Calculated properties

* Zn3Pt3As2 (Pmm2), on the lattice of Pt3Zn3Sb2: DFT (PBEsol) density of states within about 0.2 eV of the Fermi level 0.486 states/eV per atom
* Co2Ni2PtSi3 (Pm): DFT (PBEsol) density of states within about 0.2 eV of the Fermi level 0.691 states/eV per atom, spin polarisation near the Fermi level -15.62 %, largest spin moment on one atom 0.807 μB
* CuIn2 (Fm-3m), at 20 GPa: PW91 density of states within about 0.2 eV of the Fermi level 0.280 states/eV per atom, mean Fermi velocity 13.34 10⁵ m/s
* Ga2AsCl (Pmn21), +1.12% shear strain between [001] and [010]: DFT (PBEsol) density of states within about 0.2 eV of the Fermi level 0.056 states/eV per atom, energy relative to the unstrained cell 0.238 meV/atom, shear stress 0.325 GPa
* Ge (Pm-3m), at 10 GPa: LAK density of states within about 0.2 eV of the Fermi level 0.404 states/eV per atom, mean Fermi velocity 15.06 10⁵ m/s
* MoNiSi (P-62m), at 3 GPa: DFT (PBEsol) density of states within about 0.2 eV of the Fermi level 0.949 states/eV per atom
* Hf2VCN2 (Immm), +2.4% biaxial strain in the (001) plane, other dimensions held: DFT (PBE) (remark: doubtful) density of states within about 0.2 eV of the Fermi level 0.500 states/eV per atom, energy relative to the unstrained cell 24.74 meV/atom, mean in-plane stress, positive in tension 14.23 GPa
* W4Mn (R-3m), at 4.5 GPa: vdW-DF-cx density of states within about 0.2 eV of the Fermi level 1.092 states/eV per atom